r2SCAN predicts that Al3GaGe2O10 (No. 8) has a mixing enthalpy with respect to Cmcm Ga2GeO5 and Cmcm Al2GeO5 of 5.932 meV per atom.

HSE06 predicts that SrPdIn2Ga2 (No. 36) has a computed energy gap of 0.00 eV.

HSE12s predicts that Ta4NbFe (No. 12) has a N(E) within ~0.4 eV of EF of 0.780 states/eV per atom, a spin polarization ratio near the Fermi energy of -8.86 % and a maximum local spin moment of 3.390 Bohr magnetons.

BEEF-vdW predicts that the (100) face of Cd2Hg3Te5 (No. 44) (thickness t = 4.6 Å) has a computed energy gap of 1.46 eV.

r2SCAN predicts that Ta_Nb (q = 0) (site 4 of 5) in TaNb14Rh (No. 123) (cell size N_atoms = 32) has a N(E) within ~0.4 eV of EF of 1.110 states/eV per atom.

r2SCAN predicts that the (101) face of Nb5WMn4 (No. 123) (thickness t = 12.0 Å) has a surface energy per unit area of 2.40 J m⁻².

PET-OMat-S (machine-learned potential) predicts that a neutral Co vacancy (site 1 of 2) in Sc4Co3Ga (P4/mmm) (32-atom cell, from the pure elements) has an E_form of 1.01 eV.

r2SCAN predicts that the (010) face of Sr2IrGa2 (No. 12) (thickness t = 6.5 Å) has a surface energy per unit area of 0.86 J m⁻².

WC predicts that the (110) face of MgHN (No. 40) (thickness t = 3.5 Å) has an E_vac − E_CBM of 2.47 eV.

SCAN+rVV10 predicts that the (010) face of CsAuClF2 (No. 12) (thickness t = 9.8 Å) has an ionization potential (IP) of 6.47 eV.

BEEF-vdW gives Zr4AuGa (No. 124) (remark: doubtful: it includes the strain energy of another functional's geometry) a formation enthalpy of -0.36 eV per atom.

PBEsol+U predicts that Cu_Pd in RaPdO3 (No. 186) (1-in-6 replacement) (remark: doubtful: the moment doesn't fit the electron count, so bands are partly filled on this k-mesh) has a total magnetic moment per cell of 1.652 Bohr magnetons and a maximum local spin moment of 0.840 Bohr magnetons.

HSE12s predicts that Bi_As in Sc2AsSb (No. 123) (1-in-8 replacement) has a N(E) within ~0.4 eV of EF of 0.104 states/eV per atom.

BEEF-vdW predicts that the (100) face of Ni7GaAs2 (No. 139) (thickness t = 5.4 Å) (remark: doubtful: it includes the strain energy of another functional's geometry) has a surface energy per unit area of 1.48 J m⁻².

PBEsol gives a thin film exposing the (10-10) face of CoPt2O6 (ca. 13 Å thick, in the ordered crystal's own setting, outermost O sites occupied by S) a mean NN distance of 1.951 Å, a thickness t measured between outermost atomic centres of 15.27 Å and a shortest interatomic distance between a substituted site and the remainder of the film of 2.262 Å.

r2SCAN predicts that Ba4Cu4Co2O4SeS3 (No. 38) has a computed energy gap of 0.00 eV.

PET-OMat-S (machine-learned potential) predicts that Ru_Al (q = 0) (site 1 of 2) in TiRu5Al4 (No. 123) (40-atom supercell, elemental reference states) has an E_form of 1.94 eV.

TM predicts that Cd_Pd (8-fold site) in Pd4CuIn3 (No. 123) (1-in-16 replacement) has a N(E) within ~0.4 eV of EF of 0.339 states/eV per atom.

PET-OMAD-S (machine-learned potential) gives the (110) face of Pd3Se (No. 82) (thickness t = 14.3 Å) a surface energy per unit area of 1.27 J m⁻².

r2SCAN predicts that HfGe3O8 (No. 3) has a formation enthalpy of -2.31 eV per atom.

LDA predicts that the (010) face of PdNi3 (No. 12) (thickness t = 6.4 Å) has a workfunction of 4.57 eV.

PBEsol predicts that Cd_Cu (4-fold site) in Cu5ZnO8 (No. 119) (1-in-10 replacement) has a N(E) within ~0.4 eV of EF of 0.658 states/eV per atom, a spin polarization ratio near the Fermi energy of 18.33 %, a total magnetic moment per cell of 11.75 Bohr magnetons and a maximum local spin moment of 0.702 Bohr magnetons.

PBEsol+U gives Sc2Co3Ga (No. 166) a N(E) within ~0.4 eV of EF of 1.261 states/eV per atom.

WC predicts that Mn_Sc in 2H-ScCuO2 (No. 194) (1-in-8 replacement) (remark: doubtful: it includes the strain energy of another functional's geometry) has a ΔE_sub of 5.23 eV.

HSE12s gives the (11-20) surface of BaCu2Si (P63/mmc) (10.3 Å film) a computed energy gap of 0.00 eV.

MACE-MPA-0 (machine-learned potential) predicts that the (001) face of Ba2TaN3 (No. 15) (thickness t = 13.2 Å) has a surface energy per unit area of 0.60 J m⁻².

PBEsol predicts that the (100) face of CaCu2As2 (No. 129) (thickness t = 4.1 Å) has a N(E) within ~0.2 eV of EF of 0.481 states/eV per atom.

PBEsol predicts that Zr_Nb in double perovskite strontium aluminum niobate (1-in-4 replacement) has a ΔE_sub of 0.77 eV.

LDA gives the (010) surface of PtAuAg2 (C2/m) (4.2 Å film) (remark: doubtful) a N(E) within ~0.2 eV of EF of 0.475 states/eV per atom.

LAK predicts that NaBC (P-6m2) has a computed energy gap of 0.74 eV.

r2SCAN gives InAlPSb (No. 17) a cell length a of 6.024 Å, a b-axis length of 6.029 Å and a unit-cell parameter c of 6.006 Å.

r2SCAN+SOC predicts that a neutral In-on-Au antisite (12-fold site) in Au8CuIn2 (Immm) (33-atom cell, from the pure elements) (remark: doubtful: it includes the strain energy of another functional's geometry) has an E_form of -0.20 eV.